Simulation summary

PET-MAD-S 1.6 (machine-learned potential) predicts that A15 V3Sn in Pm-3n (-2.4% uniaxial strain along [111]) has an elastic strain energy of 3.214 meV per atom and a stress along the uniaxial loading direction (positive for tension) of -2.721 GPa.
PBEsol predicts that trigonal CaCd2P2 in No. 164 ((0001) biaxial strain, ε = -1%) has an elastic strain energy of 2.311 meV per atom and a mean in-plane stress σ_∥ (positive = tensile) of -1.538 GPa.
GAM gives tetragonal In2SnS in No. 122 ((001) biaxial strain, ε = +4.5%) an elastic strain energy of 15.69 meV per atom and a mean in-plane stress σ_∥ (positive = tensile) of 1.546 GPa.
Vashishta (force field) predicts that keatite (SiO2) in P43212 (-4.5% uniaxial strain along [110], other dimensions held) has an elastic strain energy of 5.781 meV per atom and a stress along the uniaxial loading direction (positive for tension) of -3.034 GPa.